Crystal; Space group; Case; Functional; Computed smallest direct gap [eV]
SrN6; Fddd; at 7.5 GPa; hybrid DFT (HSE06); 5.004